Computed values

SevenNet-l3i5 (machine-learned potential) gives the In-Cu compound InCu in Pmma an E_form of 0.07 eV per atom.

DFT (PBEsol) gives KInCl2 in R-3m an E_form of -1.16 eV per atom.

PET-MAD-S 1.6 (machine-learned potential) gives B₂C₂Ca in I4/mcm an E_form of -0.48 eV per atom.

DFT (PBEsol) gives the Pd-In-Ti-Ga compound Pd₆In₃Ti₂Ga in Cmmm an E_form of -0.60 eV per atom.

r²SCAN+SOC predicts that the Zr-Ti-Al compound Zr₂Ti₃Al in R3̄m has an E_form of -0.09 eV per atom.

r2SCAN meta-GGA gives As₆In₈PSb in R3m an E_form of -0.35 eV per atom.

AM05 gives the Mg-Pt-Zn compound Mg₂PtZn₃ in R3̄m an E_form of -0.43 eV per atom.

r²SCAN+rVV10 gives Cd2Sn2P3Sb in C2 an E_form of -0.11 eV per atom.